Computed values

Task: estimate the r2SCAN result for LaGe (Cmcm).
Answer: formation enthalpy -0.95 eV per atom

Q: What does WC give for Rb2TeCl4Br2 (I4/mmm) (remark: doubtful: it includes the strain energy of another functional's geometry)?
A: The formation enthalpy is -1.29 eV per atom.

Task: estimate the SevenNet-0 (machine-learned potential) result for ZrNi2Ge (P63/mmc).
Answer: lowest ω_opt(Γ) (< 0 if imaginary) 79.66 cm⁻¹

Q: What does PET-OMat-S (machine-learned potential) give for ordered PbS0.25Te0.75 (P4/mmm) (under uniaxial strain of +2% in the [001] direction, other dimensions fixed)?
A: The strain-induced change in total energy is 3.599 meV atom⁻¹ and the σ_uniaxial (tensile > 0) is 1.628 GPa.